{"compound": "trigonal Nb2N (diniobium nitride)", "space_group": "P-31m", "system": "C bound to the Nb vacancy, C adjacent to 5 Nb and 2 N", "method": "DFT (r2SCAN)", "C LVM energy (lowest of 3 modes, fixed host) [meV]": 54, "ħω_2 of C in the frozen host (ω1 ≤ ω2 ≤ ω3) [meV]": 79, "highest vibrational mode energy ħω of C (host atoms fixed) [meV]": 88}